hybrid DFT (HSE06) predicts that AgRhS2 in No. 160 has a net magnetic moment of 0.00 μB per atom.
DFT (r2SCAN) predicts that Sc2HfTiIr4 in No. 6 has a density of 13.73 g/cm³, an energy above competing phases of 45 meV/atom, a cohesive energy of 6.98 eV/atom and a states at Fermi level of 0.35 per eV per atom.
r2SCAN+rVV10 gives BaHgSe in P4/nmm a density of 7.14 g/cm³, an energy above competing phases of 116 meV/atom and a cohesive energy of 3.37 eV/atom.
hybrid DFT (HSE06) gives Ge2SiO6 in No. 72 a calculated band gap of 5.90 eV.
DFT (r2SCAN) gives LiF in Fm-3m a formation energy of -3.17 eV per atom. When it is measured, the formation enthalpy is -616 kJ/mol (298 K).
DFT (r2SCAN) predicts that the (116) surface of ZrGa2 in I41/amd has a surface energy of 1.36 J/m².
DFT (r2SCAN) gives Y2HfN2 in No. 194 a formation energy of -1.45 eV per atom.
rev-vdW-DF2 predicts that the (11-20) surface of BiTe2 in No. 164 has a surface energy of 0.35 J/m².
vdW-DF3-opt2 predicts that Ga(OH)2F in No. 19 has a formation energy of -1.73 eV per atom.
DFT (r2SCAN) gives NiIrSn2 in No. 164 a shear modulus of 55 GPa and a Young's modulus of 147 GPa.
DFT (r2SCAN) gives Ba2CaSnTe4 in P2/m a shear modulus of 20 GPa and a Young's modulus of 51 GPa.
DFT (r2SCAN) gives the (113) surface of CaPd4Al in No. 123 a work function of 4.03 eV.
r2SCAN+rVV10 gives the (110) surface of KGaTe2 in No. 140 (remark: may be polar) a surface energy of 0.80 J/m².
r2SCAN+rVV10 gives Cs2TeSe4 in No. 5 a net magnetic moment of 0.00 μB per atom.
r2SCAN+rVV10 predicts that the (01-12) surface of Ge4Te5 in No. 164 (remark: perhaps lowered by a distortion) has a surface energy of 0.35 J/m².
DFT (r2SCAN) predicts that Ti2Au2N in No. 164 has a shear modulus of 41 GPa and a Young's modulus of 114 GPa.